Computed values

We ran PET-OMAD-S (machine-learned potential) on HgZn₂CdSe₃Te (Cm) and found that its bulk elastic modulus is 52 GPa.
When Rb₃SbF₆ (R3) is calculated with GGA-PBEsol, the bulk elastic modulus is 21 GPa.
We ran MACE-MPA-0 (machine-learned potential) on GaRu₃ (I4/mmm) and found that its bulk elastic modulus is 230 GPa.
We ran GGA-PBEsol on SrAuCuSi2 (I-4m2) and found that its bulk elastic modulus is 98 GPa.
When NiFeSi₈ (Cmmm) is calculated with GGA-PBEsol, the bulk elastic modulus is 147 GPa.
When Mo₂WNb (P4/mmm) is calculated with PET-OMAD-S (machine-learned potential), the bulk elastic modulus is 244 GPa.
We ran r2SCAN meta-GGA on NiRh₃Mo₂ (P-6m2) (remark: doubtful) and found that its bulk elastic modulus is 253 GPa.
We ran SevenNet-l3i5 (machine-learned potential) on CuRb₅O₂Te (P4/mmm) and found that its bulk elastic modulus is 19 GPa.
When Sr₅Se₄Te (Immm) is calculated with GGA-PBEsol, the bulk elastic modulus is 43 GPa.
We ran PET-OMAD-S (machine-learned potential) on IrNaS₂ (P-3m1) and found that its bulk elastic modulus is 74 GPa.
When In₂Al₂AsSb₃ (C2) is calculated with GGA-PBEsol, the bulk elastic modulus is 51 GPa.
When Al₂GaIn₂P₅ (I-4m2) is calculated with GGA-PBEsol, the bulk elastic modulus is 78 GPa.
We ran PET-OMat-S (machine-learned potential) on In₃Y₆PN₂ (C2/m) and found that its bulk elastic modulus is 71 GPa.
We ran SevenNet-0 (machine-learned potential) on LaCsS₂O₈ (P-3m1) and found that its bulk elastic modulus is 22 GPa.
We ran PET-OMAD-S (machine-learned potential) on In₂NaSbTe₂ (I-4m2) and found that its bulk elastic modulus is 27 GPa.
We ran SevenNet-0 (machine-learned potential) on Al₄Ta₂Ti (I4/mmm) and found that its bulk elastic modulus is 120 GPa.
We ran PBEsol+D3 on Mg2CdHgTe4 (I-4) and found that its bulk elastic modulus is 43 GPa.
We ran GGA-PBEsol on Ti₂LaBaO₅ (P4/mmm) and found that its bulk elastic modulus is 163 GPa.
When CaBa₂S₃ (Immm) is calculated with PET-OMAD-S (machine-learned potential), the bulk elastic modulus is 46 GPa.
When BiPdOs (F-43m) is calculated with PET-OMat-S (machine-learned potential), the bulk elastic modulus is 131 GPa.
We ran PET-MAD-S 1.6 (machine-learned potential) on AlMo₄SiN₂ (P-6m2) (remark: doubtful: the cell is unstable against strain in DFT) and found that its bulk elastic modulus is 212 GPa.
When In₂RhPt (P4/mmm) is calculated with GGA-PBEsol, the bulk elastic modulus is 170 GPa.
We ran GGA-PBEsol on BiHgCsF₆ (P312) and found that its bulk elastic modulus is 21 GPa.
When SrCaAu2P2 (Imm2) is calculated with GGA-PBEsol, the bulk elastic modulus is 74 GPa.
We ran MACE-MPA-0 (machine-learned potential) on Ca₄AsS₂Cl (I4/mmm) and found that its bulk elastic modulus is 51 GPa.
When In₇As₅Sb₂ (I-4m2) is calculated with GGA-PBEsol, the bulk elastic modulus is 51 GPa.
We ran N12 on Al₆WMoTi₄ (C2/m) and found that its bulk elastic modulus is 133 GPa.
We ran GGA-PBEsol on Pt₆NbTi (P4/mmm) and found that its bulk elastic modulus is 272 GPa.
When Co₄Fe₃Ge₂ (P-3m1) is calculated with GGA-PBEsol, the bulk elastic modulus is 214 GPa.
When GaKGeS₄ (I-4) is calculated with MACE-MPA-0 (machine-learned potential), the bulk elastic modulus is 23 GPa.
When Ru₂TaZr (Fm-3m) is calculated with HSE06 hybrid DFT, the bulk elastic modulus is 237 GPa.
We ran MACE-MPA-0 (machine-learned potential) on PtHfBa₂O₆ (Fm-3m) and found that its bulk elastic modulus is 164 GPa.